First-principles data

Formula, Symmetry, Method, Vibrational free energy at 50 K [meV per atom], Vibrational free energy at 100 K [meV per atom], Vibrational free energy at 200 K [meV per atom], Vibrational free energy at 298 K [meV per atom], Vibrational free energy at 600 K [meV per atom], Vibrational free energy at 1000 K [meV per atom]
C3Ga2Zr5, R-3m, DFT-r2SCAN, 53, 50, 37, 16, -89, -285